Relaxed structures from a DFT study of As on Si's site next to S on C's site in SiC (P63mc)

They can include metastable forms and reference structures, such as a clean host or a free molecule. Learned potentials proposed many of the starting structures, and made any amorphous part.

A periodic cell (AsC199SSi199, charge +3), relaxed in r2SCAN:
400
Lattice="15.3893 0 0 -7.6947 13.3275 0 0 0 20.1545" pbc="T T T"
C 3.079 -0.001 1.887
C 6.155 0 1.888
C 9.232 0 1.888
C -1.54 2.666 1.901
C 1.549 2.668 1.875
C 4.619 2.667 1.887
C 7.692 2.667 1.887
C 10.761 2.669 1.876
C 0.007 5.339 1.875
C 3.08 5.333 1.885
C 6.155 5.332 1.888
C 9.231 5.333 1.886
C 12.302 5.339 1.875
C -4.619 7.998 1.887
C -1.54 7.999 1.887
C 1.541 7.999 1.887
C 4.617 7.997 1.888
C 7.693 7.997 1.888
C -6.156 10.66 1.887
C -3.078 10.663 1.888
C -0.001 10.663 1.888
C 3.077 10.661 1.887
C 6.155 10.66 1.886
C 4.614 13.317 1.876
C 7.697 13.317 1.875
Si 0.029 1.758 2.457
Si 3.089 1.773 2.503
Si 6.156 1.776 2.512
Si 9.224 1.775 2.509
Si 12.279 1.759 2.461
Si 1.546 4.447 2.493
Si 4.62 4.444 2.511
Si 7.692 4.443 2.513
Si 10.765 4.446 2.501
Si -1.542 4.478 2.457
Si -3.082 7.118 2.507
Si 0.002 7.12 2.502
Si 3.08 7.111 2.511
Si 6.156 7.109 2.515
Si 9.231 7.11 2.513
Si -4.616 9.775 2.512
Si -1.539 9.777 2.513
Si 1.537 9.776 2.511
Si 4.616 9.772 2.513
Si 7.695 9.771 2.513
Si -6.15 12.432 2.507
Si -3.076 12.438 2.514
Si -0.002 12.439 2.514
Si 3.071 12.433 2.509
Si 6.155 12.432 2.501
C 0.026 1.761 4.376
C 3.083 1.775 4.411
C 6.156 1.775 4.411
C 9.231 1.777 4.412
C 12.283 1.761 4.378
C 1.542 4.445 4.405
C 4.617 4.443 4.414
C 7.693 4.442 4.414
C 10.769 4.445 4.409
C -1.541 4.474 4.376
C -3.079 7.111 4.412
C 0 7.115 4.411
C 3.078 7.109 4.414
C 6.155 7.108 4.415
C 9.233 7.109 4.414
C -4.616 9.775 4.412
C -1.539 9.774 4.414
C 1.537 9.775 4.411
C 4.615 9.773 4.414
C 7.695 9.773 4.414
C -6.155 12.437 4.412
C -3.078 12.439 4.414
C 0 12.44 4.415
C 3.076 12.438 4.412
C 6.155 12.436 4.409
Si 13.849 2.665 4.639
Si 6.156 -0.001 5.035
Si 1.56 2.671 4.981
Si 4.627 2.667 5.028
Si 7.688 2.667 5.031
Si 10.751 2.676 5.017
Si 0.015 5.347 4.981
Si 3.09 5.339 5.028
Si 6.157 5.334 5.034
Si 9.223 5.337 5.032
Si 12.29 5.345 5.016
Si -1.543 8.004 5.031
Si 1.545 8.005 5.028
Si 4.619 7.997 5.034
Si 7.693 7.996 5.035
Si 10.766 8.003 5.031
Si -3.078 10.663 5.034
Si -0.001 10.664 5.035
Si 3.075 10.657 5.031
Si 6.155 10.651 5.032
Si 9.235 10.655 5.031
Si -4.613 13.322 5.031
Si 1.535 13.326 5.035
Si 4.614 13.304 5.017
Si 7.695 13.303 5.016
C 3.081 -0.001 6.926
C 9.233 0 6.928
C 1.605 2.641 6.904
S 13.796 2.635 6.857
C 4.63 2.659 6.922
C 7.682 2.661 6.923
C 10.736 2.663 6.924
C 3.081 5.334 6.928
C 6.155 5.33 6.927
C 9.228 5.333 6.928
C -3.094 5.362 6.924
C 0.011 5.401 6.904
C -4.62 8.01 6.924
C -1.539 8.001 6.926
C 1.539 8.012 6.922
C 4.615 7.998 6.927
C 7.694 7.997 6.927
C -6.146 10.654 6.924
C -3.076 10.664 6.926
C -0.002 10.664 6.927
C 3.067 10.654 6.923
C 6.154 10.657 6.928
C -7.677 13.299 6.924
C -1.539 13.326 6.927
C 4.596 13.299 6.924
Si 1.558 0.847 7.584
Si 4.626 0.883 7.564
Si 7.689 0.885 7.563
Si 10.753 0.878 7.579
Si 3.152 3.57 7.571
Si 6.16 3.557 7.562
Si 9.184 3.56 7.564
As 0.214 3.678 7.644
Si 4.629 6.228 7.563
Si 7.687 6.225 7.562
Si -1.566 6.258 7.584
Si 1.589 6.277 7.571
Si 10.739 6.26 7.565
Si -3.082 8.896 7.563
Si -0.001 8.897 7.564
Si 3.082 8.888 7.562
Si 6.156 8.877 7.562
Si 9.23 8.884 7.562
Si -4.611 11.543 7.563
Si 1.533 11.548 7.563
Si 4.596 11.505 7.564
Si 7.712 11.502 7.565
Si -1.539 11.551 7.562
Si 13.847 0.593 7.66
Si 12.053 3.7 7.66
C 1.538 0.887 9.465
C 4.617 0.888 9.456
C 7.693 0.889 9.456
C 10.771 0.888 9.465
C 13.85 0.866 9.48
C 0.018 3.565 9.524
C 3.083 3.555 9.457
C 6.155 3.555 9.455
C 9.227 3.555 9.456
C 12.291 3.566 9.48
C -1.541 6.221 9.465
C 1.542 6.225 9.457
C 4.617 6.22 9.455
C 7.692 6.221 9.455
C 10.769 6.224 9.457
C -3.079 8.886 9.455
C -0.001 8.887 9.456
C 3.078 8.886 9.455
C 6.155 8.884 9.455
C 9.232 8.885 9.455
C -4.617 11.55 9.455
C 4.614 11.546 9.456
C 7.696 11.546 9.457
C -1.54 11.551 9.455
C 1.538 11.55 9.456
Si 1.589 2.642 10.125
Si 13.822 2.65 10.098
Si 4.63 2.66 10.09
Si 7.687 2.662 10.088
Si 10.74 2.655 10.11
Si 3.088 5.337 10.093
Si 6.156 5.332 10.086
Si 9.225 5.335 10.088
Si -3.089 5.359 10.114
Si 0.003 5.387 10.125
Si -4.62 8.005 10.088
Si -1.541 8.015 10.091
Si 1.541 8.012 10.09
Si 4.617 7.998 10.086
Si 7.693 7.997 10.085
Si -6.15 10.656 10.088
Si -3.076 10.664 10.085
Si -0.003 10.666 10.085
Si 3.071 10.658 10.088
Si 6.154 10.653 10.088
Si -7.676 13.305 10.114
Si -4.603 13.318 10.091
Si -1.538 13.325 10.085
Si 1.528 13.322 10.089
Si 4.591 13.306 10.11
C 3.078 -0.001 11.971
C 6.155 0 11.969
C 9.232 0 11.971
C -1.539 2.666 11.962
C 1.542 2.665 11.983
C 4.617 2.665 11.971
C 7.693 2.666 11.97
C 10.768 2.665 11.979
C -3.08 5.335 11.98
C 0.001 5.335 11.983
C 3.078 5.332 11.971
C 6.155 5.331 11.968
C 9.232 5.332 11.969
C -4.618 7.998 11.97
C -1.54 7.998 11.971
C 1.538 7.998 11.971
C 4.616 7.997 11.968
C 7.694 7.997 11.968
C -6.156 10.662 11.97
C -3.078 10.662 11.969
C -0.001 10.663 11.969
C 3.077 10.662 11.97
C 6.155 10.661 11.969
C -7.693 13.324 11.98
C 4.614 13.325 11.979
Si 0.002 1.772 12.611
Si 3.088 1.772 12.614
Si 6.157 1.775 12.606
Si 9.225 1.774 12.61
Si 12.303 1.773 12.61
Si -1.543 4.448 12.611
Si 1.546 4.447 12.614
Si 4.62 4.443 12.606
Si 7.692 4.443 12.605
Si 10.765 4.446 12.611
Si -3.081 7.117 12.611
Si 0 7.121 12.614
Si 3.08 7.112 12.606
Si 6.156 7.109 12.603
Si 9.231 7.11 12.604
Si -4.616 9.775 12.605
Si -1.54 9.778 12.606
Si 1.537 9.776 12.606
Si 4.615 9.772 12.605
Si 7.695 9.771 12.604
Si -6.15 12.433 12.611
Si -3.075 12.437 12.606
Si -0.003 12.438 12.605
Si 3.07 12.435 12.61
Si 6.154 12.432 12.611
C -0.002 1.778 14.495
C 3.078 1.777 14.499
C 6.155 1.777 14.495
C 9.232 1.777 14.498
C 12.312 1.778 14.495
C -1.54 4.442 14.495
C 1.539 4.443 14.497
C 4.616 4.443 14.495
C 7.694 4.443 14.494
C 10.771 4.443 14.497
C -3.078 7.11 14.498
C -0.001 7.11 14.498
C 3.077 7.109 14.495
C 6.155 7.108 14.494
C 9.233 7.109 14.494
C -4.617 9.774 14.495
C -1.54 9.775 14.495
C 1.538 9.774 14.495
C 4.616 9.774 14.494
C 7.694 9.774 14.494
C -6.155 12.439 14.498
C -3.078 12.439 14.495
C -0.001 12.439 14.495
C 3.076 12.439 14.498
C 6.155 12.438 14.497
Si 6.155 0 15.12
Si 9.231 -0.001 15.121
Si -1.54 2.666 15.121
Si 1.54 2.666 15.121
Si 4.619 2.666 15.121
Si 7.693 2.666 15.12
Si 10.769 2.666 15.12
Si -3.081 5.333 15.12
Si 0 5.333 15.121
Si 3.08 5.333 15.12
Si 6.156 5.332 15.119
Si 9.23 5.333 15.119
Si -4.619 7.998 15.12
Si -1.54 8 15.122
Si 1.54 7.999 15.121
Si 4.617 7.997 15.119
Si 7.694 7.997 15.119
Si -6.156 10.66 15.12
Si -3.078 10.662 15.12
Si -0.001 10.663 15.12
Si 3.077 10.661 15.12
Si 6.155 10.659 15.119
Si -7.695 13.325 15.12
Si -4.615 13.326 15.122
Si 4.615 13.326 15.12
C 0 0 17.006
C 3.078 0 17.007
C 6.155 0 17.007
C 9.232 0 17.007
C 12.311 0 17.006
C -1.54 2.666 17.006
C 1.539 2.666 17.006
C 4.617 2.666 17.006
C 7.693 2.666 17.006
C 10.772 2.666 17.006
C -3.079 5.332 17.006
C 0 5.332 17.006
C 3.078 5.332 17.005
C 6.155 5.331 17.006
C 9.232 5.332 17.005
C -4.618 7.998 17.006
C -1.54 7.998 17.007
C 1.539 7.998 17.006
C 4.616 7.997 17.006
C 7.694 7.997 17.006
C -6.156 10.662 17.006
C -3.078 10.663 17.007
C -0.001 10.663 17.007
C 3.077 10.662 17.006
C 6.155 10.661 17.005
Si 1.54 0.887 17.631
Si 4.617 0.889 17.635
Si 7.693 0.889 17.635
Si 10.77 0.888 17.632
Si 13.85 0.888 17.631
Si 0 3.555 17.63
Si 3.08 3.556 17.631
Si 6.156 3.555 17.634
Si 9.23 3.556 17.631
Si 12.31 3.555 17.631
Si -1.54 6.222 17.631
Si 1.541 6.222 17.631
Si 4.618 6.221 17.634
Si 7.693 6.221 17.634
Si 10.769 6.222 17.631
Si -3.079 8.886 17.635
Si 0 8.887 17.635
Si 3.078 8.885 17.634
Si 6.155 8.884 17.634
Si 9.232 8.885 17.634
Si -4.617 11.55 17.635
Si 4.616 11.548 17.631
Si 7.694 11.548 17.631
Si -1.539 11.551 17.635
Si 1.538 11.55 17.635
C 1.54 0.888 19.528
C 4.617 0.889 19.531
C 7.694 0.889 19.531
C 10.771 0.888 19.528
C 13.85 0.888 19.53
C 0 3.555 19.53
C 3.08 3.556 19.526
C 6.155 3.555 19.531
C 9.23 3.556 19.527
C 12.31 3.555 19.53
C -1.54 6.221 19.527
C 1.542 6.222 19.526
C 4.617 6.221 19.53
C 7.693 6.221 19.53
C 10.769 6.222 19.527
C -3.079 8.886 19.531
C 0 8.886 19.531
C 3.078 8.885 19.53
C 6.155 8.884 19.53
C 9.232 8.885 19.531
C 4.616 11.548 19.527
C 7.694 11.547 19.527
C -4.617 11.55 19.531
C -1.539 11.551 19.531
C 1.538 11.551 19.531
Si 6.156 0 20.15
Si 9.231 -0.001 20.148
Si -1.54 2.666 20.135
Si 1.545 2.666 20.133
Si 4.619 2.666 20.147
Si 7.692 2.666 20.148
Si 10.765 2.667 20.136
Si 0.003 5.337 20.133
Si 3.081 5.333 20.144
Si 6.156 5.332 20.149
Si 9.23 5.333 20.146
Si 12.306 5.337 20.135
Si -4.619 7.999 20.148
Si -1.54 8 20.146
Si 1.54 7.999 20.146
Si 4.617 7.997 20.149
Si 7.694 7.997 20.15
Si -6.155 10.661 20.148
Si -3.078 10.663 20.15
Si -0.001 10.663 20.15
Si 3.076 10.661 20.148
Si 6.155 10.659 20.146
Si -4.615 13.326 20.146
Si 4.613 13.321 20.136
Si 7.696 13.321 20.135

A periodic cell (AsC199SSi199, charge +2, net moment 1 μB), relaxed in r2SCAN:
400
Lattice="15.3893 0 0 -7.6947 13.3275 0 0 0 20.1545" pbc="T T T"
Si 7.694 7.997 -0.002
C 6.156 0 1.887
C 9.233 0 1.887
C 1.542 2.664 1.881
C 4.621 2.667 1.881
C 7.694 2.667 1.887
C 10.768 2.667 1.881
C 13.847 2.664 1.881
C 0 5.335 1.881
C 3.082 5.334 1.88
C 6.156 5.332 1.888
C 9.232 5.332 1.888
C 12.307 5.334 1.88
C -4.618 7.997 1.888
C -1.543 8 1.881
C 1.542 8 1.881
C 4.618 7.997 1.888
C 7.694 7.997 1.889
C -6.156 10.661 1.888
C -3.079 10.662 1.887
C 0 10.663 1.887
C 3.078 10.662 1.887
C 6.156 10.661 1.888
C -4.616 13.323 1.881
C 4.616 13.323 1.881
C 7.694 13.322 1.88
Si 0 1.769 2.493
Si 3.089 1.771 2.494
Si 6.158 1.777 2.512
Si 9.231 1.777 2.512
Si 12.3 1.771 2.494
Si -1.546 4.447 2.493
Si 1.546 4.447 2.493
Si 4.619 4.443 2.511
Si 7.694 4.443 2.515
Si 10.77 4.443 2.511
Si -3.08 7.11 2.511
Si 0 7.121 2.494
Si 3.079 7.11 2.511
Si 6.156 7.109 2.516
Si 9.233 7.109 2.516
Si -4.617 9.774 2.515
Si -1.54 9.776 2.512
Si 1.539 9.776 2.512
Si 4.617 9.774 2.515
Si 7.694 9.773 2.516
Si -6.155 12.437 2.511
Si -3.076 12.438 2.512
Si 0 12.439 2.515
Si 3.076 12.438 2.512
Si 6.155 12.437 2.511
C 0 1.764 4.392
C 3.098 1.765 4.386
C 6.159 1.776 4.411
C 9.23 1.776 4.411
C 12.29 1.765 4.386
C -1.551 4.45 4.392
C 1.55 4.45 4.392
C 4.618 4.442 4.413
C 7.694 4.443 4.414
C 10.771 4.442 4.413
C -3.079 7.11 4.413
C 0 7.132 4.386
C 3.078 7.11 4.413
C 6.156 7.108 4.414
C 9.233 7.108 4.414
C -4.617 9.774 4.414
C -1.54 9.777 4.411
C 1.539 9.777 4.411
C 4.616 9.774 4.414
C 7.694 9.774 4.414
C -6.155 12.438 4.413
C -3.075 12.437 4.411
C 0 12.439 4.412
C 3.075 12.437 4.411
C 6.154 12.438 4.413
Si 6.157 -0.001 5.031
Si 9.232 -0.001 5.031
Si 1.562 2.652 4.952
Si 4.625 2.664 5.024
Si 7.694 2.666 5.031
Si 10.764 2.664 5.024
Si 13.827 2.652 4.952
Si 3.085 5.335 5.024
Si 6.158 5.333 5.033
Si 9.231 5.333 5.033
Si 12.304 5.335 5.024
Si 0 5.359 4.952
Si -4.619 7.998 5.033
Si -1.542 8.005 5.024
Si 1.541 8.005 5.024
Si 4.619 7.998 5.033
Si 7.694 7.997 5.034
Si -6.156 10.66 5.033
Si -3.078 10.662 5.031
Si 0 10.664 5.031
Si 3.078 10.662 5.031
Si 6.155 10.66 5.033
Si -4.611 13.321 5.024
Si 4.611 13.321 5.024
Si 7.694 13.32 5.024
C 0 0.003 6.932
C 6.157 -0.001 6.925
C 9.231 -0.001 6.925
C 1.637 2.609 6.871
C 13.752 2.609 6.871
C 4.627 2.662 6.922
C 7.694 2.664 6.924
C 10.762 2.662 6.922
C -3.076 5.33 6.932
C 3.075 5.33 6.932
C 6.156 5.331 6.927
C 9.233 5.331 6.927
C 0 5.444 6.871
C -4.617 7.997 6.927
C -1.54 8.008 6.922
C 1.54 8.008 6.922
C 4.616 7.997 6.927
C 7.694 7.997 6.926
C -6.156 10.662 6.927
C -3.076 10.663 6.924
C 0 10.664 6.925
C 3.076 10.663 6.924
C 6.155 10.662 6.927
C -4.608 13.321 6.922
C 4.608 13.321 6.922
As 0 3.554 6.972
Si 1.554 0.85 7.556
Si 4.625 0.884 7.555
Si 7.694 0.887 7.555
Si 10.764 0.884 7.555
Si 13.834 0.85 7.556
Si 3.119 3.56 7.556
Si 6.165 3.555 7.553
Si 9.224 3.555 7.553
Si 12.27 3.56 7.556
Si 4.625 6.225 7.558
Si 7.694 6.222 7.556
Si 10.764 6.225 7.558
Si -1.565 6.253 7.556
Si 1.564 6.253 7.556
Si -3.083 8.893 7.553
Si 0 8.895 7.555
Si 3.083 8.893 7.553
Si 6.157 8.884 7.556
Si 9.231 8.884 7.556
Si -4.613 11.542 7.553
Si 4.612 11.542 7.553
Si 7.694 11.541 7.558
Si -1.538 11.551 7.555
Si 1.538 11.551 7.555
C 1.554 0.86 9.458
C 4.622 0.886 9.454
C 7.694 0.889 9.453
C 10.767 0.886 9.454
C 13.835 0.859 9.458
S 0 3.554 9.458
C 3.111 3.555 9.458
C 6.166 3.557 9.451
C 9.223 3.557 9.451
C 12.278 3.555 9.458
C -1.557 6.248 9.458
C 1.556 6.248 9.458
C 4.618 6.221 9.455
C 7.694 6.221 9.453
C 10.771 6.221 9.455
C -3.086 8.893 9.451
C 0 8.891 9.454
C 3.085 8.893 9.451
C 6.157 8.884 9.453
C 9.232 8.884 9.453
C -4.614 11.54 9.451
C 4.613 11.54 9.451
C 7.694 11.549 9.455
C -1.539 11.551 9.453
C 1.539 11.551 9.453
Si 4.661 2.657 10.087
Si 7.694 2.663 10.081
Si 10.728 2.657 10.087
Si 3.095 5.341 10.096
Si 6.161 5.333 10.081
Si 9.228 5.334 10.081
Si 12.294 5.341 10.096
Si -1.554 8.039 10.087
Si 1.553 8.039 10.087
Si 4.621 8.001 10.081
Si 7.694 7.997 10.079
Si 10.768 8.001 10.081
Si -3.075 10.664 10.081
Si 0 10.671 10.081
Si 3.075 10.664 10.081
Si 6.155 10.656 10.081
Si 9.234 10.656 10.081
Si -4.588 13.294 10.087
Si -1.532 13.324 10.081
Si 1.531 13.324 10.081
Si 4.587 13.294 10.087
Si 7.694 13.308 10.096
Si 1.761 2.538 10.181
Si 13.628 2.538 10.181
Si 0 5.587 10.181
C 6.157 -0.001 11.969
C 9.232 -0.001 11.969
C 1.558 2.654 12.005
C 4.623 2.663 11.973
C 7.694 2.666 11.968
C 10.766 2.663 11.973
C 13.83 2.654 12.005
C 3.081 5.333 11.973
C 6.156 5.331 11.967
C 9.232 5.331 11.967
C 12.308 5.333 11.973
C 0 5.354 12.005
C -4.618 7.998 11.967
C -1.54 8.004 11.973
C 1.54 8.004 11.973
C 4.617 7.998 11.967
C 7.694 7.997 11.966
C -6.156 10.661 11.967
C -3.078 10.662 11.968
C 0 10.664 11.969
C 3.078 10.662 11.968
C 6.155 10.661 11.967
C -4.612 13.323 11.973
C 4.611 13.323 11.973
C 7.694 13.324 11.973
Si 0 1.759 12.617
Si 3.108 1.76 12.637
Si 6.164 1.774 12.607
Si 9.225 1.774 12.607
Si 12.281 1.76 12.637
Si 4.626 4.443 12.607
Si 7.694 4.443 12.602
Si 10.763 4.443 12.607
Si -1.555 4.452 12.617
Si 1.555 4.452 12.617
Si -3.083 7.116 12.607
Si 0 7.144 12.637
Si 3.082 7.116 12.607
Si 6.157 7.109 12.601
Si 9.232 7.109 12.601
Si -4.617 9.774 12.602
Si -1.54 9.783 12.607
Si 1.54 9.783 12.607
Si 4.616 9.774 12.602
Si 7.694 9.772 12.601
Si -6.151 12.431 12.607
Si -3.071 12.434 12.607
Si 0 12.439 12.604
Si 3.07 12.434 12.607
Si 6.151 12.431 12.607
C 0 1.777 14.498
C 3.084 1.773 14.511
C 6.157 1.776 14.497
C 9.232 1.776 14.497
C 12.305 1.773 14.511
C -1.539 4.443 14.498
C 1.539 4.443 14.498
C 4.617 4.442 14.496
C 7.694 4.442 14.494
C 10.771 4.442 14.496
C -3.078 7.109 14.496
C 0 7.116 14.511
C 3.077 7.109 14.496
C 6.156 7.108 14.493
C 9.233 7.108 14.493
C -4.617 9.774 14.494
C -1.539 9.776 14.497
C 1.539 9.776 14.497
C 4.616 9.774 14.494
C 7.694 9.774 14.493
C -6.155 12.439 14.496
C -3.076 12.438 14.497
C 0 12.439 14.495
C 3.076 12.438 14.497
C 6.154 12.439 14.496
Si 6.157 -0.001 15.123
Si 9.232 -0.001 15.123
Si 1.541 2.664 15.126
Si 4.624 2.667 15.128
Si 7.694 2.667 15.122
Si 10.765 2.667 15.128
Si 13.848 2.664 15.126
Si 0 5.334 15.126
Si 3.082 5.334 15.123
Si 6.158 5.333 15.12
Si 9.231 5.333 15.12
Si 12.307 5.334 15.123
Si -1.544 8.003 15.128
Si 1.543 8.003 15.128
Si 4.619 7.998 15.12
Si 7.694 7.997 15.119
Si 10.77 7.998 15.12
Si -3.079 10.662 15.122
Si 0 10.664 15.123
Si 3.078 10.662 15.122
Si 6.156 10.66 15.12
Si 9.233 10.66 15.12
Si -4.614 13.321 15.128
Si 4.614 13.321 15.128
Si 7.694 13.323 15.123
C 0 -0.001 17.006
C 6.156 0 17.007
C 9.233 0 17.007
C -1.54 2.666 17.007
C 1.539 2.666 17.007
C 4.619 2.666 17.009
C 7.694 2.666 17.007
C 10.77 2.666 17.009
C -3.079 5.332 17.006
C 0 5.332 17.007
C 3.078 5.332 17.006
C 6.156 5.332 17.005
C 9.233 5.332 17.005
C -4.618 7.997 17.005
C -1.541 7.998 17.009
C 1.54 7.998 17.009
C 4.617 7.997 17.005
C 7.694 7.997 17.005
C -6.156 10.661 17.005
C -3.078 10.662 17.007
C 0 10.663 17.007
C 3.078 10.662 17.007
C 6.156 10.661 17.005
C -4.616 13.326 17.009
C 4.616 13.326 17.009
Si 1.539 0.887 17.636
Si 4.618 0.888 17.638
Si 7.694 0.889 17.638
Si 10.771 0.888 17.638
Si 13.85 0.887 17.636
Si 0 3.554 17.636
Si 3.08 3.555 17.636
Si 6.158 3.556 17.638
Si 9.231 3.556 17.638
Si 12.309 3.555 17.636
Si -1.541 6.221 17.636
Si 1.54 6.221 17.636
Si 4.619 6.221 17.636
Si 7.694 6.221 17.636
Si 10.77 6.221 17.636
Si -3.081 8.886 17.638
Si 0 8.887 17.638
Si 3.08 8.886 17.638
Si 6.156 8.885 17.636
Si 9.232 8.885 17.636
Si -4.617 11.548 17.638
Si 4.617 11.548 17.638
Si 7.694 11.548 17.636
Si -1.539 11.551 17.638
Si 1.539 11.551 17.638
C 1.539 0.888 19.528
C 4.617 0.888 19.53
C 7.694 0.889 19.531
C 10.772 0.888 19.53
C 13.85 0.887 19.528
C 0 3.554 19.529
C 3.079 3.555 19.528
C 6.157 3.556 19.53
C 9.232 3.556 19.53
C 12.31 3.555 19.528
C -1.54 6.221 19.528
C 1.54 6.221 19.528
C 4.619 6.221 19.528
C 7.694 6.221 19.531
C 10.77 6.221 19.528
C -3.08 8.886 19.53
C 0 8.886 19.53
C 3.08 8.886 19.53
C 6.156 8.885 19.531
C 9.233 8.885 19.531
C -4.618 11.549 19.53
C 4.617 11.549 19.53
C 7.694 11.548 19.528
C -1.54 11.551 19.531
C 1.539 11.551 19.531
Si 1.54 2.665 20.145
Si 4.62 2.667 20.147
Si 10.769 2.667 20.147
Si 13.849 2.665 20.145
Si 0 5.333 20.145
Si 3.081 5.333 20.146
Si 12.308 5.333 20.146
Si -1.542 7.999 20.147
Si 1.541 7.999 20.147
Si -4.616 13.325 20.147
Si 4.616 13.325 20.147
Si 7.694 13.324 20.146
Si 6.156 0 20.152
Si 9.233 0 20.152
Si 7.694 2.666 20.152
Si 6.157 5.332 20.152
Si 9.232 5.332 20.152
Si -4.618 7.997 20.152
Si 4.618 7.997 20.152
Si -6.156 10.661 20.152
Si -3.079 10.662 20.152
Si 0 10.663 20.152
Si 3.078 10.662 20.152
Si 6.156 10.661 20.152
